Computed values

When Cu at the coincidence interface between Ir(111) and bcc Ta(110) (preferred site, one solute per 0.77 nm², interface cell of 6:5 surface cells, relative rotation 19.5°, strain applied to Ta 0.8% and -1.3%) is calculated with r2SCAN meta-GGA (remark: an idealized interface, with no sites tried inside the Ta), the shortest Cu-Ir distance from the solute is 2.65 Å, the Bader charge of the Cu solute is 0.38 e and the Voronoi volume of the Cu solute is 14.3 Å³.